Task: estimate the r2SCAN result for an O atom (bonded to 1 In, 2 Ga and 1 Zn; to 1 In, 2 Ga and 2 Zn without the defect; 3.96 Å from the defect) at an O vacancy with one H 2.3 Å away (charge -1; as H on metal; the missing O was bonded to 3 In and 1 Ga; the metals nearest to the vacant site are In at 1.9 Å, In at 1.9 Å, Ga at 2.1 Å, In at 2.6 Å and Ga at 3.6 Å) in amorphous InGaZnO4 (remark: not checked against measurements; a learned potential made the glass; it may ionize in a larger cell; metals trap two of the electrons, and in HSE06 such forms are almost never as stable as charge +1; without the cell's charged background, about 0.2 eV higher per unit of positive charge; with the core hole its sign may differ).
Answer: initial-state O 1s binding-energy shift (relative to its element's mean in the defect-free film) 0.09 eV and initial-state O 1s binding-energy shift (relative to the same atom without the defect) 0.18 eV

Task: estimate the r2SCAN result for an O atom (bonded to 1 Ga and 3 Zn; to 1 Ga and 2 Zn without the defect; 3.51 Å from the defect) at interstitial H (charge -1; as a hydroxyl; nearest metals Zn at 2.4 Å, Zn at 2.5 Å, Zn at 2.6 Å, Zn at 2.6 Å and Ga at 3.2 Å) in a-Ga-Zn-O (cation ratio Ga:Zn = 1:2) (remark: not checked against measurements; a learned potential made the glass; metals trap two of the electrons, and in HSE06 such forms are almost never as stable as charge +1; includes a lasting rearrangement of the glass; without the cell's charged background, about 0.2 eV higher per unit of positive charge; with the core hole its sign may differ).
Answer: initial-state O 1s binding-energy shift (relative to its element's mean in the defect-free film) 0.46 eV and initial-state O 1s binding-energy shift (relative to the same atom without the defect) 0.67 eV

Q: What does r2SCAN give for an O atom (neighbours Ga at 1.80 Å (which has 4 O), Zn at 1.98 Å (4 O), Ga at 2.02 Å (5 O)) in amorphous Ga-Zn oxide (Ga:Zn = 1:1) (defect-free, quenched sample 6) (remark: not checked against measurements; a learned potential made the glass)?
A: The initial-state O 1s binding-energy shift (relative to its element's mean in the defect-free film) is -0.52 eV.

Task: estimate the r2SCAN result for an O atom (bonded to 3 Ga and 1 Zn; 3.92 Å from the defect) at an O vacancy holding one H (charge -1; as H on metal; the missing O was bonded to 3 Ga and 1 Zn; nearest metals Ga at 1.5 Å, Ga at 1.8 Å, Zn at 2.2 Å, Ga at 2.4 Å and Zn at 3.4 Å) in amorphous In-Ga-Zn oxide (In:Ga:Zn = 1:4:1) (remark: not checked against measurements; a learned potential made the glass; it may ionize in a larger cell; metals trap two of the electrons, and in HSE06 such forms are almost never as stable as charge +1; without the cell's charged background, about 0.2 eV higher per unit of positive charge; with the core hole its sign may differ).
Answer: initial-state O 1s binding-energy shift (relative to its element's mean in the defect-free film) 0.03 eV and initial-state O 1s binding-energy shift (relative to the same atom without the defect) -0.28 eV